Computed values

crystal & theory & remark & result \\
\hline
β-In0.25Ga1.75O3/β-Al0.25In0.5Ga1.25O3 on β-Ga2O3(010) & a dielectric-dependent hybrid with spin–orbit coupling & - & E$_c$(β-Al$_{0.25}$In$_{0.5}$Ga$_{1.25}$O$_3$) - E$_c$(β-In$_{0.25}$Ga$_{1.75}$O$_3$) -0.094 eV; calculated energy gap of β-In$_{0.25}$Ga$_{1.75}$O$_3$ 4.846 eV; calculated energy gap of β-Al$_{0.25}$In$_{0.5}$Ga$_{1.25}$O$_3$ 4.582 eV \\
Ge$_{0.84375}$Si$_{0.15625}$–Ge$_{0.28125}$Si$_{0.71875}$ heterointerface, strained to Si$_{0.25}$Ge$_{0.75}$ (110) & HSE06 with spin–orbit coupling & - & E$_c$(Ge0.28125Si0.71875) - E$_c$(Ge0.84375Si0.15625) -0.343 eV; E$_v$(Ge0.84375Si0.15625) - E$_v$(Ge0.28125Si0.71875) 0.381 eV; calculated energy gap of Ge0.84375Si0.15625 0.885 eV; calculated energy gap of Ge0.28125Si0.71875 0.923 eV \\
InAs0.3125P0.6875/InAs0.8125P0.1875 on InP(001) & HSE06 with spin–orbit coupling & - & E$_c$(InAs$_{0.8125}$P$_{0.1875}$) - E$_c$(InAs$_{0.3125}$P$_{0.6875}$) -0.233 eV; E$_v$(InAs$_{0.3125}$P$_{0.6875}$) - E$_v$(InAs$_{0.8125}$P$_{0.1875}$) -0.276 eV; calculated energy gap of InAs$_{0.3125}$P$_{0.6875}$ 1.020 eV; calculated energy gap of InAs$_{0.8125}$P$_{0.1875}$ 0.511 eV \\
Si0.6875Ge0.25Sn0.0625/Si0.4375Ge0.5625 on Si(110) & HSE06 with spin–orbit coupling & - & E$_c$(Si$_{0.4375}$Ge$_{0.5625}$) - E$_c$(Si$_{0.6875}$Ge$_{0.25}$Sn$_{0.0625}$) 0.150 eV; E$_v$(Si$_{0.6875}$Ge$_{0.25}$Sn$_{0.0625}$) - E$_v$(Si$_{0.4375}$Ge$_{0.5625}$) -0.097 eV; calculated energy gap of Si$_{0.6875}$Ge$_{0.25}$Sn$_{0.0625}$ 0.586 eV; calculated energy gap of Si$_{0.4375}$Ge$_{0.5625}$ 0.640 eV \\
In0.1875Al0.75Ga0.0625N/Al0.5625Ga0.4375N on GaN(10−10) & HSE06 with spin–orbit coupling & - & E$_c$(Al$_{0.5625}$Ga$_{0.4375}$N) - E$_c$(In$_{0.1875}$Al$_{0.75}$Ga$_{0.0625}$N) 0.302 eV; calculated energy gap of In$_{0.1875}$Al$_{0.75}$Ga$_{0.0625}$N 3.878 eV; calculated energy gap of Al$_{0.5625}$Ga$_{0.4375}$N 4.117 eV \\
KNb0.75Ta0.25O3–PbHfO3 heterointerface, strained to KNb0.75Ta0.25O3 (001) & a dielectric-dependent hybrid with spin–orbit coupling & this method failed a lab check: barrier for electrons & E$_c$(PbHfO3) - E$_c$(KNb0.75Ta0.25O3) 0.773 eV \\
AlP$_{0.1875}$As$_{0.8125}$–Ga$_{0.4375}$Al$_{0.5625}$As heterointerface, strained to GaAs (110) & HSE06 with spin–orbit coupling & - & E$_c$(Ga0.4375Al0.5625As) - E$_c$(AlP0.1875As0.8125) 0.298 eV; E$_v$(AlP0.1875As0.8125) - E$_v$(Ga0.4375Al0.5625As) -0.341 eV; calculated energy gap of AlP0.1875As0.8125 1.986 eV; calculated energy gap of Ga0.4375Al0.5625As 1.943 eV \\
La$_{0.5}$Bi$_{0.5}$Al$_{0.75}$Y$_{0.25}$O$_3$–LaAlO$_3$ heterointerface, strained to LaAlO$_3$ (001) & a dielectric-dependent hybrid with spin–orbit coupling & this method failed a lab check: barrier for electrons & E$_c$(LaAlO$_3$) - E$_c$(La$_{0.5}$Bi$_{0.5}$Al$_{0.75}$Y$_{0.25}$O$_3$) 1.081 eV \\
LaIn$_{0.25}$Al$_{0.75}$O$_3$–Sr$_{0.5}$Ca$_{0.5}$Hf$_{0.5}$Ti$_{0.5}$O$_3$ heterointerface, strained to GdScO$_3$ (001) & a dielectric-dependent hybrid with spin–orbit coupling & this method failed a lab check: barrier for electrons & E$_c$(Sr0.5Ca0.5Hf0.5Ti0.5O3) - E$_c$(LaIn0.25Al0.75O3) -1.673 eV \\
In0.9375Ga0.0625As/Al0.375Ga0.625Sb on InAs(001) & HSE06 with spin–orbit coupling & - & E$_c$(Al$_{0.375}$Ga$_{0.625}$Sb) - E$_c$(In$_{0.9375}$Ga$_{0.0625}$As) 1.228 eV; E$_v$(In$_{0.9375}$Ga$_{0.0625}$As) - E$_v$(Al$_{0.375}$Ga$_{0.625}$Sb) -0.441 eV; calculated energy gap of In$_{0.9375}$Ga$_{0.0625}$As 0.277 eV; calculated energy gap of Al$_{0.375}$Ga$_{0.625}$Sb 1.064 eV \\
Ga$_{0.375}$Al$_{0.625}$N–Ga$_{0.25}$Al$_{0.75}$N heterointerface, strained to AlN (0001) & HSE06 with spin–orbit coupling & - & E$_c$(Ga0.25Al0.75N) - E$_c$(Ga0.375Al0.625N) 0.196 eV; calculated energy gap of Ga0.375Al0.625N 4.692 eV; calculated energy gap of Ga0.25Al0.75N 5.042 eV \\
In0.25Ga0.75As0.25P0.75/Al0.5Ga0.5As0.5625P0.4375 on GaAs(001) & HSE06 with spin–orbit coupling & - & E$_c$(Al$_{0.5}$Ga$_{0.5}$As$_{0.5625}$P$_{0.4375}$) - E$_c$(In$_{0.25}$Ga$_{0.75}$As$_{0.25}$P$_{0.75}$) -0.028 eV; E$_v$(In$_{0.25}$Ga$_{0.75}$As$_{0.25}$P$_{0.75}$) - E$_v$(Al$_{0.5}$Ga$_{0.5}$As$_{0.5625}$P$_{0.4375}$) 0.136 eV; calculated energy gap of In$_{0.25}$Ga$_{0.75}$As$_{0.25}$P$_{0.75}$ 1.757 eV; calculated energy gap of Al$_{0.5}$Ga$_{0.5}$As$_{0.5625}$P$_{0.4375}$ 1.864 eV \\